triclinic Zn$_{2}$Nb$_{2}$Se$_{5}$ (P1, triclinic); r²SCAN+rVV10; total magnetic moment per atom: 0.00 μB/atom
cubic PdGe (P2$_{1}$3, cubic); r2SCAN; total magnetic moment per atom: 0.00 μB/atom
Co8Pd (I4/mmm); r2SCAN; total magnetic moment per atom: 1.70 μB/atom
monoclinic La$_{2}$Mg$_{2}$Te$_{5}$ (Pm, monoclinic); r²SCAN+rVV10; total magnetic moment per atom: 0.00 μB/atom
monoclinic BiNbO$_{3}$(O$_{2}$) (P2$_{1}$/c, monoclinic); r²SCAN+rVV10; total magnetic moment per atom: 0.00 μB/atom
MnWO₄ (Cm); BEEF-vdW; total magnetic moment per atom: 0.00 μB/atom
orthorhombic CuAg$_{2}$P (Cmmm, orthorhombic); r²SCAN+rVV10; total magnetic moment per atom: 0.00 μB/atom
cubic Nb$_{4}$Mn$_{8}$AlSn$_{3}$ (Pm$\bar{3}$m, cubic); r²SCAN+rVV10; total magnetic moment per atom: 1.38 μB/atom
tetragonal Ge$_{2}$Si$_{3}$Se$_{5}$ (P$\bar{4}$m2, tetragonal); r²SCAN+rVV10; total magnetic moment per atom: 0.00 μB/atom
trigonal Li$_{2}$Tc$_{4}$O$_{9}$ (P$\bar{3}$c1, trigonal); r2SCAN; total magnetic moment per atom: 0.00 μB/atom
triclinic FeTaO$_{4}$ (P$\bar{1}$, triclinic); r²SCAN+U+rVV10; total magnetic moment per atom: 0.00 μB/atom
monoclinic Li$_{2}$Ti$_{2}$VN$_{5}$ (P2$_{1}$/c, monoclinic); r2SCAN; total magnetic moment per atom: 0.00 μB/atom
monoclinic MnPtSi$_{2}$ (P2$_{1}$/m, monoclinic); PBEsol; total magnetic moment per atom: 0.00 μB/atom
monoclinic Mn$_{3}$ZrS$_{5}$ (Cm, monoclinic); r²SCAN+rVV10; total magnetic moment per atom: 0.00 μB/atom
orthorhombic NiV$_{2}$O$_{4}$ (Imma, orthorhombic); r²SCAN+U; total magnetic moment per atom: 0.29 μB/atom
triclinic CuHfTaTe$_{5}$ (P$\bar{1}$, triclinic); r²SCAN+rVV10; total magnetic moment per atom: 0.00 μB/atom